Relaxed structures from a DFT study of Mg on Si's site at the Si core of the basal 90° Shockley partial in SiC (P63mc)

They can include metastable forms and reference structures, such as a clean host or a free molecule. Learned potentials proposed many of the starting structures, and made any amorphous part.

The defect in the dipole's cell (C448MgSi447, charge +2), relaxed in r2SCAN:
896
Lattice="19.5527 -20.1928 -1.5565 17.7566 20.1928 1.5522 0 0 12.3107" pbc="T T T"
Si 8.974 -2.383 -0.184
C 8.889 -5.499 -0.064
C 17.568 -17.965 -0.009
Si 19.367 -17.341 -0.005
C 19.449 -15.449 -0.008
Si 15.94 -14.788 -0.008
Si 21.241 -14.825 -0.009
C 15.969 -12.902 -0.01
C 21.28 -12.923 -0.012
Si 14.207 -12.265 -0.012
Si 19.511 -12.288 -0.011
Si 24.851 -12.317 -0.019
C 14.205 -10.396 -0.014
C 19.52 -10.396 -0.011
C 24.864 -10.405 -0.014
Si 12.43 -9.78 -0.017
Si 17.743 -9.764 -0.012
Si 23.083 -9.763 -0.012
Si 28.433 -9.774 -0.016
C 12.413 -7.909 -0.021
C 17.722 -7.871 -0.011
C 23.075 -7.851 -0.009
C 28.442 -7.843 -0.011
Si 8.883 -7.345 -0.037
Si 14.172 -7.276 -0.013
Si 19.49 -7.243 -0.009
Si 24.857 -7.214 -0.008
Si 30.235 -7.225 -0.013
C 14.132 -5.401 -0.009
C 19.44 -5.351 -0.008
C 24.831 -5.3 -0.004
C 30.262 -5.306 -0.012
Si 10.644 -4.882 -0.019
Si 5.406 -4.809 -0.021
Si 15.877 -4.745 -0.006
Si 21.203 -4.712 -0.009
Si 32.082 -4.707 -0.004
Si 26.62 -4.647 0.028
C 10.654 -3.052 -0.008
C 5.486 -2.923 -0.017
C 15.78 -2.854 0.002
C 21.094 -2.814 -0.013
C 32.163 -2.797 -0.003
Si 13.992 -2.252 0.004
Si 3.785 -2.237 0.013
Si 19.271 -2.2 -0.006
Si 30.382 -2.157 -0.005
Si 24.67 -2.134 0.014
C 13.793 -0.364 0.029
C 19.068 -0.313 -0.004
C 30.661 -0.252 -0.01
C 35.983 -0.303 0.001
C 26.577 -2.719 0.081
C 4.047 -0.345 0.075
Si 5.929 0.243 0.126
Si 11.995 0.23 0.073
Si 27.216 0.558 0.413
Si 9.407 0.205 1.204
C 8.07 -3.024 1.363
Si 25.097 0.545 1.433
C 8.969 2.095 1.414
C 20.223 -17.98 1.538
Si 22.036 -17.363 1.54
C 22.115 -15.468 1.531
C 16.804 -15.43 1.53
Si 23.918 -14.855 1.523
Si 18.585 -14.805 1.53
C 13.325 -12.874 1.527
C 18.621 -12.911 1.528
C 23.951 -12.943 1.522
Si 16.858 -12.275 1.527
Si 22.177 -12.299 1.526
C 11.55 -10.399 1.523
C 16.86 -10.394 1.526
C 22.189 -10.398 1.527
C 27.539 -10.417 1.522
Si 9.773 -9.794 1.519
Si 15.086 -9.769 1.525
Si 20.408 -9.764 1.528
Si 25.759 -9.767 1.525
C 9.765 -7.933 1.509
C 15.064 -7.888 1.525
C 20.391 -7.863 1.529
C 25.761 -7.843 1.529
Si 11.53 -7.316 1.524
Si 16.826 -7.253 1.528
Si 22.166 -7.233 1.529
Si 27.55 -7.21 1.532
C 6.254 -5.451 1.516
C 11.51 -5.458 1.529
C 16.776 -5.368 1.532
C 22.12 -5.334 1.531
C 27.559 -5.29 1.542
Si 8.028 -4.872 1.457
Si 13.243 -4.782 1.53
Si 18.529 -4.726 1.532
Si 23.892 -4.688 1.53
Si 29.383 -4.681 1.539
C 2.881 -2.869 1.544
C 13.171 -2.893 1.542
C 18.422 -2.831 1.536
C 23.782 -2.788 1.528
C 29.455 -2.776 1.547
Si 6.369 -2.356 1.528
Si 11.397 -2.308 1.527
Si 16.616 -2.215 1.542
Si 21.945 -2.18 1.529
Si 33.112 -2.185 1.542
C 21.708 -0.294 1.52
C 33.339 -0.285 1.534
Si 19.904 0.33 1.534
Si 35.156 0.339 1.542
C 19.734 2.221 1.538
C 24.913 2.396 1.547
Si 5.179 2.794 1.546
Si 10.755 2.755 1.516
Si 16.16 2.822 1.546
Si 21.472 2.871 1.533
C 5.245 4.694 1.537
C 10.69 4.657 1.532
C 16.074 4.711 1.542
C 21.401 4.752 1.538
C 31.92 4.785 1.545
Si 7.055 5.303 1.51
Si 12.471 5.312 1.54
Si 17.841 5.356 1.54
Si 23.145 5.416 1.539
Si 28.424 5.477 1.542
C 7.075 7.224 1.527
C 12.445 7.223 1.541
C 17.802 7.25 1.541
C 23.12 7.29 1.539
C 28.426 7.334 1.539
Si 10.655 7.846 1.539
Si 16.014 7.869 1.543
Si 21.341 7.894 1.54
Si 26.65 7.933 1.539
C 10.658 9.766 1.543
C 16.007 9.764 1.544
C 21.328 9.769 1.54
C 26.644 9.788 1.533
Si 14.229 10.398 1.545
Si 19.557 10.399 1.543
Si 24.866 10.392 1.536
C 14.249 12.308 1.548
C 19.57 12.289 1.545
C 24.865 12.257 1.533
Si 16.038 12.928 1.548
Si 21.345 12.903 1.542
C 21.386 14.784 1.544
Si 27.663 -2.124 1.59
C 11.159 -0.419 1.594
C 1.331 -0.317 1.555
C 16.407 -0.33 1.561
Si 3.145 0.302 1.571
Si 14.578 0.286 1.585
Si 29.948 0.403 1.565
C 3.346 2.193 1.554
C 14.39 2.178 1.551
C 30.089 2.29 1.559
Si 31.862 2.906 1.552
Si 26.653 3.024 1.571
C 26.663 4.868 1.562
C 16.089 14.825 1.552
Si 17.888 15.45 1.552
C 17.992 17.348 1.559
Si 16.245 17.992 1.558
C 28.206 -0.257 1.734
C 6.741 -0.521 1.761
C 8.274 -0.525 2.473
Si 8.806 -2.354 2.906
Si 8.882 -7.332 3.044
C 8.878 -5.474 3.019
Si 10.618 -4.826 3.049
C 26.565 -2.716 3.044
Si 24.675 -2.129 3.036
C 24.371 -0.241 2.997
Si 22.548 0.363 3.038
Si 7.941 2.716 2.973
C 7.953 4.639 3.027
C 17.568 -17.963 3.073
Si 19.364 -17.339 3.075
C 19.448 -15.448 3.07
Si 15.954 -14.772 3.068
Si 21.239 -14.823 3.068
C 15.977 -12.891 3.067
C 21.279 -12.922 3.066
Si 14.211 -12.264 3.066
Si 19.511 -12.287 3.067
Si 24.853 -12.32 3.059
C 14.208 -10.396 3.065
C 19.519 -10.396 3.067
C 24.865 -10.406 3.064
Si 12.433 -9.784 3.062
Si 17.742 -9.764 3.067
Si 23.083 -9.764 3.066
Si 28.433 -9.775 3.064
C 12.419 -7.919 3.058
C 17.721 -7.872 3.068
C 23.075 -7.851 3.068
C 28.443 -7.845 3.072
Si 14.175 -7.277 3.062
Si 19.489 -7.243 3.068
Si 24.856 -7.215 3.067
Si 30.234 -7.222 3.078
C 14.136 -5.402 3.064
C 19.439 -5.351 3.071
C 24.829 -5.3 3.066
C 30.26 -5.298 3.09
Si 5.407 -4.814 3.066
Si 15.877 -4.743 3.071
Si 21.201 -4.712 3.07
Si 26.617 -4.651 3.06
Si 32.084 -4.704 3.08
C 5.491 -2.937 3.075
C 10.575 -2.932 3.057
C 15.777 -2.85 3.079
C 21.092 -2.814 3.072
C 32.17 -2.799 3.09
Si 3.779 -2.247 3.084
Si 13.983 -2.245 3.086
Si 19.272 -2.2 3.076
Si 30.4 -2.124 3.09
C 13.708 -0.364 3.141
C 3.963 -0.349 3.115
C 19.075 -0.314 3.078
C 35.991 -0.302 3.088
C 30.778 -0.238 3.079
Si 5.761 0.24 3.149
Si 0.499 0.322 3.101
Si 17.261 0.313 3.089
Si 32.552 0.371 3.089
C 6.064 2.13 3.07
C 11.667 2.12 3.088
C 17.081 2.204 3.083
C 22.356 2.249 3.076
C 32.709 2.26 3.083
C 27.534 2.385 3.109
Si 13.458 2.781 3.091
Si 18.832 2.845 3.077
Si 24.061 2.949 3.08
Si 34.488 2.877 3.083
Si 29.289 3.017 3.083
C 13.381 4.679 3.081
C 18.748 4.73 3.079
C 24.03 4.813 3.089
C 29.3 4.86 3.076
Si 9.759 5.274 3.066
Si 15.16 5.334 3.082
Si 20.502 5.378 3.077
Si 25.776 5.474 3.085
Si 31.073 5.45 3.081
C 9.758 7.203 3.076
C 15.125 7.237 3.082
C 20.466 7.264 3.079
C 25.768 7.33 3.08
Si 7.977 7.854 3.07
Si 13.335 7.855 3.082
Si 18.684 7.88 3.08
Si 23.991 7.917 3.078
Si 29.312 7.936 3.077
C 13.333 9.763 3.084
C 18.672 9.766 3.081
C 23.981 9.778 3.076
Si 11.554 10.408 3.083
Si 16.898 10.399 3.083
Si 22.209 10.398 3.079
C 11.569 12.334 3.088
C 16.916 12.298 3.086
C 22.215 12.275 3.08
Si 13.366 12.942 3.088
Si 18.698 12.919 3.085
Si 23.989 12.875 3.072
C 13.408 14.847 3.093
C 18.749 14.809 3.089
Si 20.536 15.429 3.086
Si 15.22 15.462 3.093
C 15.319 17.365 3.098
Si 18.904 17.979 3.099
Si 11.824 0.221 3.189
Si 27.811 0.575 3.333
Si 8.338 0.214 4.295
C 8.055 -3.003 4.497
C 8.796 2.081 4.504
C 20.218 -17.979 4.615
Si 22.032 -17.36 4.616
C 22.113 -15.466 4.607
C 16.801 -15.431 4.608
Si 23.916 -14.853 4.599
Si 18.583 -14.806 4.609
C 13.325 -12.875 4.605
C 18.621 -12.912 4.607
C 23.95 -12.943 4.598
Si 16.858 -12.275 4.607
Si 22.176 -12.3 4.604
C 11.55 -10.401 4.601
C 16.86 -10.394 4.607
C 22.189 -10.399 4.605
C 27.538 -10.418 4.6
Si 9.773 -9.797 4.594
Si 15.086 -9.767 4.604
Si 20.408 -9.763 4.606
Si 25.759 -9.766 4.603
C 9.766 -7.937 4.582
C 15.064 -7.885 4.604
C 20.393 -7.861 4.607
C 25.759 -7.84 4.606
Si 11.529 -7.314 4.588
Si 16.825 -7.253 4.607
Si 22.169 -7.23 4.607
Si 27.544 -7.201 4.607
C 6.255 -5.458 4.598
C 11.508 -5.452 4.582
C 16.776 -5.368 4.61
C 22.127 -5.328 4.608
C 27.533 -5.264 4.612
Si 8.019 -4.863 4.556
Si 13.249 -4.793 4.604
Si 18.529 -4.726 4.61
Si 23.903 -4.683 4.604
Si 29.334 -4.625 4.612
C 2.883 -2.863 4.625
C 13.185 -2.914 4.614
C 18.421 -2.832 4.615
C 23.818 -2.768 4.601
C 29.323 -2.631 4.612
Si 11.416 -2.361 4.627
Si 6.373 -2.297 4.611
Si 16.617 -2.216 4.618
Si 21.96 -2.183 4.606
Si 33.123 -2.178 4.62
Si 27.37 -2.112 4.619
C 16.42 -0.33 4.626
C 21.74 -0.294 4.598
C 26.807 -0.273 4.591
C 33.353 -0.281 4.629
Si 14.603 0.288 4.642
Si 19.91 0.332 4.613
Si 35.155 0.34 4.629
Si 25.095 0.411 4.555
Si 29.976 0.568 4.564
C 3.359 2.188 4.639
C 14.406 2.18 4.625
C 19.733 2.22 4.619
C 24.965 2.298 4.603
C 30.151 2.41 4.614
Si 10.685 2.682 4.6
Si 5.199 2.78 4.631
Si 16.168 2.825 4.622
Si 21.466 2.872 4.61
Si 26.663 3.021 4.612
Si 31.904 2.954 4.618
C 10.656 4.617 4.611
C 5.252 4.684 4.617
C 16.078 4.713 4.62
C 21.399 4.752 4.618
C 31.942 4.819 4.619
C 26.661 4.862 4.618
Si 7.062 5.289 4.589
Si 12.454 5.292 4.617
Si 17.843 5.357 4.619
Si 23.14 5.425 4.618
Si 28.426 5.476 4.617
C 7.078 7.216 4.605
C 12.437 7.212 4.619
C 17.803 7.251 4.619
C 23.117 7.295 4.619
C 28.426 7.333 4.616
Si 10.653 7.846 4.616
Si 16.015 7.869 4.62
Si 21.339 7.896 4.618
Si 26.65 7.935 4.615
C 10.658 9.765 4.62
C 16.008 9.764 4.622
C 21.327 9.77 4.618
C 26.644 9.788 4.61
Si 14.23 10.4 4.623
Si 19.556 10.399 4.621
Si 24.867 10.395 4.613
C 14.25 12.309 4.626
C 19.569 12.289 4.623
C 24.866 12.262 4.61
Si 16.039 12.928 4.626
Si 21.344 12.902 4.62
C 16.091 14.824 4.63
C 21.385 14.782 4.623
Si 17.889 15.45 4.63
C 17.996 17.35 4.638
Si 16.249 17.992 4.638
C 6.59 -0.402 4.691
C 1.344 -0.316 4.651
Si 3.172 0.298 4.673
C 11.028 -0.532 4.838
C 9.484 -0.553 5.514
Si 8.974 -2.383 5.971
Si 27.61 0.576 5.97
C 19.446 -15.45 6.149
Si 15.937 -14.788 6.144
Si 21.24 -14.825 6.147
C 15.969 -12.902 6.144
C 21.28 -12.923 6.144
Si 14.208 -12.263 6.144
Si 19.51 -12.288 6.145
Si 24.851 -12.317 6.137
C 14.205 -10.394 6.142
C 19.519 -10.396 6.145
C 24.864 -10.404 6.142
Si 12.43 -9.78 6.139
Si 17.743 -9.764 6.145
Si 23.082 -9.764 6.144
Si 28.432 -9.773 6.14
C 12.413 -7.909 6.135
C 17.722 -7.871 6.146
C 23.074 -7.852 6.146
C 28.44 -7.84 6.145
Si 8.883 -7.346 6.119
Si 14.172 -7.277 6.143
Si 19.491 -7.242 6.147
Si 24.854 -7.217 6.145
Si 30.232 -7.218 6.14
C 8.889 -5.499 6.092
C 14.132 -5.401 6.147
C 19.441 -5.35 6.148
C 24.825 -5.303 6.149
C 30.255 -5.292 6.138
Si 10.644 -4.882 6.136
Si 5.406 -4.809 6.135
Si 15.877 -4.746 6.149
Si 21.204 -4.712 6.148
Si 32.076 -4.697 6.147
C 10.653 -3.052 6.147
C 5.486 -2.923 6.139
C 21.099 -2.811 6.149
C 32.15 -2.786 6.145
Si 30.369 -2.117 6.141
C 24.368 -0.26 6.138
C 30.676 -0.217 6.133
Si 22.518 0.37 6.144
Si 32.505 0.38 6.147
C 11.694 2.121 6.143
C 27.533 2.388 6.127
Si 7.952 2.72 6.092
Si 24.082 2.943 6.123
Si 29.29 3.011 6.147
C 7.957 4.642 6.127
C 24.039 4.801 6.15
Si 9.759 5.277 6.146
Si 7.977 7.854 6.147
C 17.559 -17.965 6.153
Si 19.362 -17.341 6.154
Si 26.612 -4.658 6.163
C 15.78 -2.855 6.157
C 26.548 -2.733 6.186
Si 13.991 -2.252 6.159
Si 3.785 -2.237 6.169
Si 19.273 -2.201 6.153
Si 24.673 -2.159 6.162
C 13.792 -0.365 6.184
C 4.047 -0.345 6.231
C 19.078 -0.313 6.159
C 35.982 -0.302 6.171
Si 11.994 0.23 6.228
Si 0.486 0.324 6.18
Si 17.251 0.313 6.169
C 6.095 2.139 6.186
C 17.079 2.204 6.164
C 22.368 2.251 6.15
C 32.694 2.262 6.161
Si 13.47 2.793 6.154
Si 18.832 2.844 6.16
Si 34.48 2.875 6.164
C 13.386 4.686 6.157
C 18.748 4.729 6.159
C 29.298 4.856 6.157
Si 15.163 5.337 6.157
Si 20.503 5.377 6.157
Si 31.072 5.449 6.157
Si 25.783 5.469 6.155
C 9.759 7.205 6.153
C 15.126 7.239 6.158
C 20.466 7.263 6.158
C 25.769 7.327 6.153
Si 13.335 7.855 6.157
Si 18.684 7.88 6.159
Si 23.993 7.916 6.155
Si 29.312 7.934 6.156
C 13.334 9.762 6.16
C 18.673 9.766 6.16
C 23.982 9.777 6.153
Si 11.555 10.405 6.16
Si 16.898 10.399 6.162
Si 22.209 10.396 6.156
C 11.573 12.326 6.166
C 16.916 12.298 6.165
C 22.215 12.274 6.158
Si 13.368 12.942 6.167
Si 18.698 12.919 6.164
Si 23.99 12.872 6.152
C 13.413 14.846 6.172
C 18.749 14.811 6.168
Si 20.536 15.432 6.166
Si 15.222 15.463 6.171
C 15.325 17.364 6.176
Si 18.906 17.98 6.181
Si 5.929 0.243 6.281
C 28.044 -0.312 7.423
Si 9.406 0.205 7.358
C 8.07 -3.024 7.518
Si 8.028 -4.872 7.612
Si 27.631 -2.132 7.643
C 8.969 2.095 7.57
C 20.22 -17.981 7.694
Si 22.035 -17.364 7.696
C 22.114 -15.468 7.687
C 16.792 -15.434 7.686
Si 23.917 -14.855 7.679
Si 18.578 -14.808 7.686
C 13.328 -12.875 7.682
C 18.618 -12.914 7.684
C 23.95 -12.943 7.678
Si 16.854 -12.279 7.683
Si 22.176 -12.299 7.682
C 11.55 -10.403 7.678
C 16.859 -10.397 7.683
C 22.19 -10.398 7.683
C 27.539 -10.416 7.678
Si 9.773 -9.798 7.675
Si 15.085 -9.77 7.682
Si 20.408 -9.764 7.684
Si 25.759 -9.765 7.681
C 9.765 -7.936 7.664
C 15.065 -7.888 7.681
C 20.393 -7.863 7.685
C 25.761 -7.84 7.684
Si 11.53 -7.318 7.68
Si 16.825 -7.254 7.684
Si 22.168 -7.232 7.685
Si 27.546 -7.204 7.688
C 6.255 -5.452 7.671
C 11.51 -5.459 7.684
C 16.776 -5.369 7.687
C 22.125 -5.332 7.687
C 27.552 -5.275 7.693
Si 13.243 -4.782 7.685
Si 18.53 -4.727 7.688
Si 23.897 -4.69 7.689
Si 29.376 -4.674 7.691
C 2.881 -2.869 7.7
C 13.17 -2.893 7.697
C 18.421 -2.832 7.691
C 23.799 -2.782 7.693
C 29.432 -2.767 7.691
Si 6.37 -2.356 7.683
Si 11.397 -2.308 7.682
Si 16.614 -2.216 7.698
Si 21.954 -2.187 7.692
Si 33.094 -2.181 7.695
C 11.158 -0.419 7.749
C 1.333 -0.317 7.714
C 16.405 -0.33 7.715
C 21.74 -0.293 7.695
C 33.3 -0.281 7.702
Si 3.146 0.302 7.728
Si 14.576 0.286 7.74
Si 19.909 0.332 7.699
Si 35.138 0.34 7.706
Si 29.846 0.437 7.653
Si 24.933 0.542 7.65
C 3.346 2.193 7.71
C 14.39 2.178 7.706
C 19.744 2.221 7.697
C 24.958 2.344 7.68
C 30.062 2.307 7.69
Si 5.179 2.794 7.702
Si 10.755 2.756 7.672
Si 16.16 2.822 7.702
Si 21.479 2.876 7.694
Si 31.846 2.909 7.692
Si 26.707 3.002 7.717
C 5.245 4.694 7.693
C 10.689 4.657 7.687
C 16.073 4.712 7.698
C 21.406 4.751 7.696
C 31.916 4.787 7.696
C 26.662 4.855 7.678
Si 7.055 5.303 7.665
Si 12.471 5.313 7.695
Si 17.841 5.357 7.697
Si 23.153 5.408 7.697
Si 28.428 5.473 7.7
C 7.075 7.224 7.683
C 12.445 7.223 7.697
C 17.801 7.251 7.697
C 23.124 7.283 7.695
C 28.427 7.331 7.695
Si 10.655 7.847 7.694
Si 16.014 7.869 7.698
Si 21.344 7.891 7.696
Si 26.652 7.928 7.694
C 10.658 9.766 7.698
C 16.007 9.764 7.7
C 21.33 9.767 7.696
C 26.644 9.784 7.688
Si 14.229 10.399 7.701
Si 19.558 10.398 7.698
Si 24.867 10.391 7.692
C 14.249 12.308 7.705
C 19.571 12.288 7.701
C 24.865 12.256 7.689
Si 16.039 12.928 7.705
Si 21.346 12.902 7.698
C 16.089 14.825 7.71
C 21.386 14.783 7.7
Si 17.887 15.45 7.709
C 17.992 17.348 7.717
Si 16.244 17.993 7.717
C 6.742 -0.521 7.916
C 8.275 -0.525 8.628
Si 8.807 -2.354 9.062
Si 7.941 2.716 9.128
C 17.555 -17.965 9.225
Si 19.359 -17.341 9.228
C 19.444 -15.45 9.225
Si 15.94 -14.785 9.226
Si 21.237 -14.824 9.223
C 15.97 -12.902 9.223
C 21.278 -12.923 9.221
Si 14.208 -12.268 9.223
Si 19.509 -12.288 9.223
Si 24.853 -12.319 9.214
C 14.207 -10.399 9.221
C 19.519 -10.397 9.223
C 24.866 -10.405 9.219
Si 12.433 -9.786 9.217
Si 17.742 -9.765 9.222
Si 23.085 -9.762 9.222
Si 28.432 -9.772 9.219
C 12.419 -7.92 9.213
C 17.721 -7.873 9.223
C 23.079 -7.847 9.223
C 28.44 -7.84 9.227
Si 8.882 -7.333 9.198
Si 14.174 -7.278 9.218
Si 19.49 -7.243 9.224
Si 24.862 -7.209 9.223
Si 30.233 -7.222 9.231
C 8.878 -5.475 9.175
C 14.135 -5.402 9.22
C 19.44 -5.352 9.226
C 24.841 -5.288 9.224
C 30.255 -5.301 9.241
Si 5.407 -4.815 9.221
Si 10.617 -4.826 9.204
Si 15.876 -4.744 9.226
Si 21.203 -4.714 9.226
Si 32.074 -4.702 9.233
Si 26.634 -4.627 9.226
C 5.491 -2.938 9.23
C 10.575 -2.933 9.212
C 15.775 -2.851 9.234
C 21.094 -2.816 9.227
C 32.143 -2.787 9.241
C 26.607 -2.658 9.216
Si 3.78 -2.247 9.239
Si 13.982 -2.246 9.241
Si 19.271 -2.202 9.231
Si 24.712 -2.156 9.211
Si 30.352 -2.154 9.247
C 19.069 -0.315 9.23
C 24.494 -0.255 9.217
C 35.984 -0.303 9.242
C 30.577 -0.24 9.234
Si 17.257 0.313 9.242
Si 22.547 0.376 9.233
Si 32.493 0.384 9.236
Mg 27.493 0.469 9.228
C 6.065 2.13 9.225
C 11.666 2.12 9.243
C 17.083 2.205 9.237
C 22.382 2.251 9.233
C 32.668 2.259 9.24
C 27.518 2.494 9.241
Si 13.457 2.782 9.246
Si 18.833 2.846 9.234
Si 34.469 2.874 9.239
Si 29.236 3.001 9.224
C 7.953 4.639 9.182
C 13.381 4.68 9.236
C 18.749 4.73 9.234
C 24.049 4.79 9.239
C 29.31 4.856 9.236
Si 9.759 5.274 9.221
Si 15.159 5.334 9.237
Si 20.504 5.378 9.234
Si 25.799 5.447 9.242
Si 31.067 5.448 9.234
C 9.758 7.203 9.231
C 15.124 7.237 9.237
C 20.467 7.263 9.234
C 25.775 7.312 9.233
Si 7.977 7.854 9.225
Si 13.334 7.856 9.238
Si 18.684 7.88 9.235
Si 23.998 7.909 9.233
Si 29.313 7.93 9.235
C 13.332 9.764 9.239
C 18.673 9.766 9.237
C 23.985 9.773 9.231
Si 11.553 10.41 9.237
Si 16.898 10.399 9.239
Si 22.212 10.394 9.234
C 11.567 12.338 9.241
C 16.917 12.298 9.242
C 22.216 12.273 9.235
Si 13.364 12.946 9.243
Si 18.698 12.919 9.241
Si 23.989 12.874 9.228
C 18.749 14.809 9.245
C 13.403 14.854 9.246
Si 20.536 15.429 9.242
Si 15.215 15.466 9.247
C 13.706 -0.364 9.296
C 3.966 -0.35 9.27
Si 5.763 0.24 9.305
Si 11.823 0.221 9.344
Si 0.496 0.321 9.256
Si 24.102 2.929 9.265
C 15.307 17.37 9.253
Si 18.904 17.979 9.255
Si 8.338 0.214 10.451
Si 9.773 -9.798 10.749
C 9.766 -7.938 10.737
Si 11.529 -7.315 10.743
C 11.508 -5.453 10.737
Si 8.02 -4.863 10.711
C 8.056 -3.003 10.652
C 21.723 -0.299 10.748
C 8.796 2.081 10.66
Si 7.062 5.289 10.744
C 20.218 -17.979 10.766
Si 22.032 -17.36 10.769
C 22.113 -15.466 10.761
C 16.796 -15.434 10.764
Si 23.916 -14.853 10.754
Si 18.581 -14.808 10.764
C 13.322 -12.884 10.762
C 18.619 -12.913 10.762
C 23.95 -12.942 10.753
Si 16.855 -12.279 10.762
Si 22.176 -12.299 10.758
C 11.551 -10.402 10.756
C 16.859 -10.397 10.761
C 22.19 -10.397 10.76
C 27.538 -10.418 10.755
Si 15.085 -9.768 10.759
Si 20.409 -9.763 10.761
Si 25.759 -9.765 10.758
C 15.064 -7.886 10.759
C 20.394 -7.861 10.762
C 25.76 -7.839 10.762
Si 16.825 -7.253 10.761
Si 22.171 -7.23 10.763
Si 27.543 -7.197 10.765
C 6.255 -5.458 10.753
C 16.775 -5.368 10.764
C 22.131 -5.328 10.764
C 27.535 -5.258 10.776
Si 13.249 -4.793 10.759
Si 18.528 -4.727 10.765
Si 23.908 -4.682 10.765
Si 29.34 -4.64 10.776
C 2.883 -2.864 10.779
C 13.185 -2.914 10.769
C 18.419 -2.833 10.768
C 23.827 -2.773 10.758
C 29.343 -2.676 10.788
Si 11.416 -2.361 10.782
Si 6.374 -2.297 10.766
Si 16.615 -2.216 10.772
Si 21.963 -2.185 10.761
Si 33.109 -2.184 10.772
Si 27.436 -2.079 10.848
C 6.591 -0.402 10.846
C 1.347 -0.317 10.803
C 16.416 -0.33 10.779
C 33.313 -0.283 10.767
Si 3.174 0.297 10.827
Si 14.601 0.288 10.796
Si 19.902 0.331 10.762
Si 35.142 0.339 10.775
Si 25.227 0.409 10.817
Si 30.034 0.534 10.796
C 3.36 2.187 10.793
C 14.405 2.18 10.779
C 19.737 2.221 10.77
C 24.986 2.288 10.79
C 30.069 2.347 10.785
Si 10.685 2.682 10.756
Si 5.199 2.78 10.786
Si 16.167 2.825 10.776
Si 21.474 2.873 10.774
Si 31.866 2.931 10.782
Si 26.698 2.988 10.788
C 10.656 4.617 10.767
C 5.252 4.684 10.773
C 16.078 4.713 10.774
C 21.404 4.752 10.77
C 31.918 4.796 10.778
C 26.666 4.851 10.799
Si 12.454 5.292 10.772
Si 17.843 5.358 10.773
Si 23.149 5.419 10.772
Si 28.428 5.461 10.779
C 7.078 7.217 10.76
C 12.437 7.212 10.774
C 17.803 7.252 10.774
C 23.121 7.29 10.769
C 28.429 7.324 10.775
Si 10.653 7.847 10.771
Si 16.015 7.869 10.775
Si 21.342 7.894 10.772
Si 26.653 7.923 10.773
C 10.657 9.767 10.775
C 16.008 9.765 10.777
C 21.329 9.769 10.773
C 26.644 9.78 10.765
Si 14.23 10.4 10.777
Si 19.557 10.398 10.776
Si 24.869 10.392 10.768
C 14.249 12.31 10.78
C 19.57 12.288 10.779
C 24.867 12.26 10.765
Si 16.039 12.929 10.78
Si 21.345 12.901 10.775
C 16.089 14.827 10.784
C 21.385 14.781 10.778
Si 17.888 15.451 10.784
C 17.991 17.351 10.792
Si 16.242 17.993 10.791
C 11.028 -0.532 10.993
C 27.088 -0.255 11.082
C 9.485 -0.553 11.669
Si 7.952 2.72 12.248
C 24.297 -0.264 12.269
Si 0.487 0.323 12.328
Si 17.248 0.312 12.321
Si 22.528 0.356 12.288
Si 32.524 0.375 12.312
C 6.096 2.139 12.341
C 11.694 2.121 12.299
C 17.078 2.204 12.317
C 22.364 2.247 12.303
C 32.682 2.256 12.315
Si 13.47 2.793 12.309
Si 18.831 2.844 12.312
Si 24.076 2.947 12.305
Si 34.477 2.874 12.318
C 7.957 4.642 12.282
C 13.386 4.686 12.312
C 18.748 4.729 12.311
C 24.035 4.809 12.304
C 29.292 4.828 12.323
Si 9.759 5.278 12.301
Si 15.163 5.337 12.312
Si 20.504 5.378 12.31
Si 31.06 5.436 12.32
Si 25.784 5.463 12.32
C 9.759 7.206 12.308
C 15.126 7.238 12.313
C 20.467 7.264 12.311
C 25.77 7.324 12.315
Si 7.977 7.854 12.302
Si 13.335 7.855 12.312
Si 18.684 7.88 12.313
Si 23.994 7.913 12.31
Si 29.312 7.933 12.311
C 13.334 9.762 12.314
C 18.672 9.766 12.315
C 23.983 9.776 12.308
Si 11.556 10.404 12.315
Si 16.898 10.399 12.316
Si 22.21 10.396 12.311
C 11.573 12.325 12.319
C 16.916 12.299 12.319
C 22.216 12.274 12.313
Si 13.367 12.942 12.32
Si 18.698 12.919 12.318
Si 23.99 12.871 12.307
C 13.41 14.848 12.323
C 18.748 14.811 12.322
Si 20.536 15.432 12.32
Si 15.219 15.463 12.324
C 15.316 17.367 12.329
Si 18.906 17.98 12.334
C 27.508 2.375 12.38
Si 29.246 2.967 12.353
